Calculated properties

Formula & Space group & Functional & Formation enthalpy [eV atom⁻¹] \\
\hline
KRbNaInF₆ & F-43m & r2SCAN meta-GGA & -3.00 \\